Calculations on the reaction C8H17S* + H2 → OctSH + H* at a full inhibitor layer of 1-octanethiol (bound by OctSH → C8H17S* + ½ H2; 6.1 per nm²) on clean copper (111) surface (1.48 nm² surface unit cell) with r2SCAN+rVV10 yield a d_TS(H–S) of the bond formed in the reaction of 1.62 Å, an interatomic H–H distance at the TS for a bond that breaks of 1.11 Å, a smallest of the 3 scissile sulfur–copper bond distances at the transition state of 2.28 Å, a longest of the 3 scissile S–Cu bond lengths in the TS geometry of 2.94 Å, a lower bound on the imaginary frequency along the reaction coordinate at the transition state of 1095 cm^-1 and a zero-point energy of the transition state less that of the separated reactants of 0.02 eV. With RPBE//r2SCAN+rVV10, we obtain for MoCl5 adsorbed on (110) face of tungsten with a half monolayer of atomic oxygen adsorbed in threefold hollow positions (2×1 periodicity) (1.13 nm² surface unit cell) (remark: not checked against measurements) an E_ads of the molecule (negative = bound) of -0.65 eV. Calculations on the reaction Ru(acac)3 → C15H20O6Ru* + H* (by C-H scission; Ru(acac)3 = tris(acetylacetonato)ruthenium) at a full inhibitor layer of butanethiol (bound by BuSH → C4H9S* + ½ H2; 5.7 per nm²), less one molecule per cell, on clean ruthenium (0001) surface (surface cell area 1.57 nm², p = 10 Pa) with transition-state theory on rev-vdW-DF2//r2SCAN+rVV10 (remark: not checked against measurements; a product has no bond to the surface, and might desorb; with estimated vibrations) yield a log10 of the backward rate constant (s⁻¹) at 250 °C of 3.0. With r2SCAN+rVV10, we obtain for the reaction Al(iBu)3 → Al(iBu)2* + iBu* (Al(iBu)3 = triisobutylaluminium) at a full inhibitor layer of aniline (bound by aniline → C6H6N* + ½ H2; 2.6 per nm²), less one molecule per cell, on bare Mo(110) (1.54 nm² cell) a Bader partial charge on the reacting Mo atom in the transition-state structure of 0.48 e, a Bader partial charge on the reacting Al atom in the transition-state structure of 1.66 e and a Bader partial charge on the reacting C atom in the transition-state structure of -0.37 e. Calculations on the reaction Hf(NMe2)4 → HfC8H24N4(H)* (in which the surface's O-H bond parts, with what it took from the surface in brackets; Hf(NMe2)4 = tetrakis(dimethylamido)hafnium) at a full inhibitor layer of butyl(dimethylamino)dimethylsilane (bound by SiMe2(nBu)(NMe2) + H* → SiC6H15* + C2H7N; 2.5 per nm²) on amorphous HfO2 with 6.7 OH per nm² (1.19 nm² cell) with rev-vdW-DF2//r2SCAN+rVV10 (remark: not checked against measurements; one patch of a glass that a learned potential made) yield a TS energy relative to separated reactants of 0.75 eV and an activation barrier from the adsorbed state of 1.45 eV. Calculations on the reaction Cu(dmap)2 → Cu(dmap)* + dmap* (Cu(dmap)2 = bis(1-dimethylamino-2-propoxo)copper) at a full inhibitor layer of aniline (bound by aniline → C6H6N* + ½ H2; 4.5 per nm²) on clean TiN(100) surface (surface cell area 1.78 nm², p = 10 Pa) with transition-state theory on r2SCAN+rVV10 (remark: not checked against measurements; a surface atom is drawn up, over an unknown barrier; from a constrained structure, not a true saddle; with estimated vibrations) yield a log10 of the reaction probability per impingement at T = 250 °C of -45.2. Calculations on the reaction RuCpEt(CO)2 → Ru(C5H5)Et(CO)* + CO (RuCpEt(CO)2 = dicarbonyl(cyclopentadienyl)(ethyl)ruthenium) at a full inhibitor layer of acetic acid (bound by AcOH + OH* → C2H3O2* + H2O; 3.4 per nm²), less one molecule per cell, on amorphous SiO₂ with 4.1 OH/nm² (surface cell area 1.45 nm², p = 10 Pa) with transition-state theory on rev-vdW-DF2//r2SCAN+rVV10 (remark: not checked against measurements; an unconfirmed saddle; one patch of a glass that a learned potential made; the separated products may be too high; the slab has a lower form; with estimated vibrations) yield a log10 of the net rate per site in s⁻¹ at 150 °C, for this reaction in the absence of competing ones of -21.3, a log10 of the net rate per site in s⁻¹ at 250 °C, for this reaction in the absence of competing ones of -17.4 and a log10 of the net rate per site in s⁻¹ at 350 °C, for this reaction in the absence of competing ones of -14.8.